Calculations on the reaction N-H* + Hf(MeCp)2Me2 → N-Hf(MeCp)2Me* + CH4 (Hf(MeCp)2Me2 = dimethylbis(methylcyclopentadienyl)hafnium) on amorphous Si3N4 with 4.3 NH2 and 4.3 NH per nm² (2.33 nm² cell, gas at 10 Pa) with transition-state theory on ωB97M-V//r²SCAN+rVV10 (remark: r2SCAN+rVV10 missed its lab check on sticking probabilities; its edge-sharing tetrahedra may be unusually reactive; one patch of a glass that a learned potential made; the slab has a lower form) yield an Arrhenius activation energy of the reaction from the adsorbed state at 250 °C of 1.11 eV, a log10(k/s⁻¹) from the adsorbed state at 250 °C of 0.0, a log10(k_−1/s⁻¹) for the reverse step at 250 °C of -13.7 and a base-10 logarithm of the reactive sticking coefficient, 250 °C of -9.5.
With transition-state theory on r²SCAN+rVV10, we obtain for the reaction [C2H3O2]* + WCl5 → Cl* + [C2H3O2]WCl4 at a full inhibitor layer of acetic acid (bound by AcOH + OH* → C2H3O2* + H2O; 3.4 per nm²) on amorphous SiO<sub>2</sub> film surface with an areal OH density of 4.1/nm² (1.45 nm² cell, gas at 10 Pa) (remark: not checked against measurements; an unconfirmed saddle; one patch of a glass that a learned potential made; the slab has a lower form; with estimated vibrations) an Arrhenius activation energy of the reaction from the adsorbed state at 400 °C of 1.82 eV, a log10 of the forward prefactor in s⁻¹ at 400 °C, with the adsorbed state as the initial state of 13.2, a log10(k/s⁻¹) from the adsorbed state at 400 °C of -0.4, a log10(k_−1/s⁻¹) for the reverse step at 400 °C of 1.5 and a base-10 logarithm of the reactive sticking coefficient, 400 °C of -8.5.
Calculations on the reaction CHO2* + H2 → HCOOH + H* at a full inhibitor layer of HCOOH (bound by HCOOH + OH* → CHO2* + H2O; 4.5 per nm²) on amorphous Al<sub>2</sub>O<sub>3</sub> film surface with an areal OH density of 7.2/nm² (1.11 nm² cell, gas at 10 Pa) with transition-state theory on HSE06-D3(BJ)//r²SCAN+rVV10 (remark: r2SCAN+rVV10 missed its lab check on layers' densities and losses; one patch of a glass that a learned potential made; the slab has a lower form) yield an Arrhenius activation energy of the reaction from the adsorbed state at 250 °C of 1.41 eV, a log10(k/s⁻¹) from the adsorbed state at 250 °C of -2.6, a log10(k_−1/s⁻¹) for the reverse step at 250 °C of 10.6, an Arrhenius activation energy for desorption of the gaseous product at 250 °C of 0.91 eV, a log10 k<sub>des</sub> (k<sub>des</sub> in s⁻¹) for the gaseous product at 250 °C of 8.3 and a base-10 logarithm of the reactive sticking coefficient, 250 °C of -17.8.
With transition-state theory on HSE06-D3(BJ)//r²SCAN+rVV10, we obtain for the reaction O-H* + HfI4 → O-HfI3* + HI at a full inhibitor layer of butanethiol (bound by BuSH + OH* → C4H9S* + H2O; 3.3 per nm²), less one molecule per cell, on amorphous HfO2 with 6.7 OH per nm² (1.19 nm² cell, gas at 10 Pa) (remark: not checked against measurements; an unconfirmed saddle; one patch of a glass that a learned potential made; with estimated vibrations) an Arrhenius activation energy of the reaction from the adsorbed state at 250 °C of 0.87 eV, a log10(k/s⁻¹) from the adsorbed state at 250 °C of 4.7, a log10(k_−1/s⁻¹) for the reverse step at 250 °C of 11.2 and a base-10 logarithm of the reactive sticking coefficient, 250 °C of 0.0.
With transition-state theory on optB88-vdW//r²SCAN+rVV10, we obtain for the reaction Mo(NtBu)2(NMe2)2 → C12H29MoN4* + H* (by C-H scission; Mo(NtBu)2(NMe2)2 = bis(tert-butylimido)bis(dimethylamido)molybdenum) on pristine Ru(0001) (1.57 nm² cell, gas at 10 Pa) (remark: r2SCAN+rVV10 missed its lab check on sticking probabilities; with estimated vibrations) an Arrhenius activation energy of the reaction from the adsorbed state at 250 °C of 0.36 eV, a log10(k/s⁻¹) from the adsorbed state at 250 °C of 10.5, a log10(k_−1/s⁻¹) for the reverse step at 250 °C of 4.3 and a base-10 logarithm of the reactive sticking coefficient, 250 °C of 0.0.
Calculations on the reaction CHO2* + H2 → HCOOH + H* at a full inhibitor layer of HCOOH (bound by HCOOH → CHO2* + ½ H2; 6.7 per nm²) on pristine Cu(111) (1.48 nm² cell, gas at 10 Pa) with transition-state theory on rev-vdW-DF2//r²SCAN+rVV10 (remark: r2SCAN+rVV10 missed its lab check on layers' densities and losses) yield an Arrhenius activation energy of the reaction from the adsorbed state at 250 °C of 0.51 eV, a log10(k/s⁻¹) from the adsorbed state at 250 °C of 6.7, a log10(k_−1/s⁻¹) for the reverse step at 250 °C of 4.7, an Arrhenius activation energy for desorption of the gaseous product at 250 °C of 0.81 eV, a log10 k<sub>des</sub> (k<sub>des</sub> in s⁻¹) for the gaseous product at 250 °C of 9.3 and a base-10 logarithm of the reactive sticking coefficient, 250 °C of -6.6.
Calculations on the reaction Mo(NtBu)2(NMe2)2 → Mo(NtBu)2(NMe2)* + NMe2* (Mo(NtBu)2(NMe2)2 = bis(tert-butylimido)bis(dimethylamido)molybdenum) at a full inhibitor layer of aniline (bound by aniline → C6H6N* + ½ H2; 4.5 per nm²) on bare TiN(100) (1.78 nm² cell, gas at 10 Pa) with transition-state theory on rev-vdW-DF2//r²SCAN+rVV10 (remark: not checked against measurements; from a constrained structure, not a true saddle; its electronic state is in doubt; with estimated vibrations) yield an Arrhenius activation energy of the reaction from the adsorbed state at 250 °C of 5.70 eV and a log10(k/s⁻¹) from the adsorbed state at 250 °C of -46.4.
With transition-state theory on r²SCAN+rVV10, we obtain for the reaction Zr(NMe2)4 → C8H23N4Zr* + H* (by C-H scission; Zr(NMe2)4 = tetrakis(dimethylamido)zirconium) at a full inhibitor layer of (dimethylamino)trimethylsilane (bound by SiMe3(NMe2) → SiC5H14N* + ½ H2; 2.0 per nm²) on pristine W(110) (1.48 nm² cell, gas at 10 Pa) (remark: not checked against measurements; an unconfirmed saddle; the inhibitors move aside, over an unknown barrier; with estimated vibrations) an Arrhenius activation energy of the reaction from the adsorbed state at 250 °C of 0.63 eV, a log10 of the forward prefactor in s⁻¹ at 250 °C, with the adsorbed state as the initial state of 8.0, a log10(k/s⁻¹) from the adsorbed state at 250 °C of 1.9 and a base-10 logarithm of the reactive sticking coefficient, 250 °C of -11.7.